## interstitial O near the interface of non-crystalline Al₂O₃ on β-Ga₂O₃(-201), 0.7 Å into the β-Ga2O3 from interface 1, bonded to 1 Al + 1 Ga + 1 O at charge +1, bonded to 3 Al at charge -2
DFT-HSE06 results
remark: one site in one model; the defect moves or rebonds away from this site; its depth differs with its charge; this method missed its lab check
defect transition energy (0/-2) measured upward from the top of the β-Ga₂O₃ valence band: 3.08 eV
transition level below conduction band of β-Ga2O3 (0/-2): 1.11 eV
Et − Ev (0/-2), a-Al₂O₃: 2.40 eV
EC − Et (0/-2, a-Al₂O₃): 3.04 eV